Calculated properties

[PET-OMat-S (machine-learned potential)] ZrCu2Zn (Fm-3m), neutral Cu vacancy, 32-atom cell, from the pure elements: defect formation energy = 0.80 eV
[DFT (LDA)] tetragonal Ti2WGe2 (P4/mbm), Hf substitutional on Ti (Hf_Ti), 1 in 12: mean density of states in a window of roughly ±0.4 eV centred on EF = 0.457 states/eV per atom
[DFT-r2SCAN] Hf2TiSe2Te4 (C2/m) (remark: doubtful: it includes the strain energy of another functional's geometry): ΔEf = -1.10 eV atom⁻¹
[WC] cubic Ca6GeO8 (Fm-3m), neutral O vacancy (V_O) (6-fold site), 30-atom cell, from the pure elements (remark: doubtful: it includes the strain energy of another functional's geometry): defect formation energy = 7.26 eV